Computed values

Calculations on the reaction Cu* + 2 Cl* + 2 CH3COOH(g) → Cu vacancy + Cu(CH3COO)2(g) + 2 HCl(g) at a top Cu atom (originally bonded to 4 Cl) on CuCl2(001) (1.67 nm² cell) with RPBE//r²SCAN+rVV10 (remark: r2SCAN+rVV10 missed its lab check on which materials etch; a lower magnetic state may exist; its electronic state is in doubt) yield a ΔE_rxn per atom removed (overall reaction) of 1.73 eV.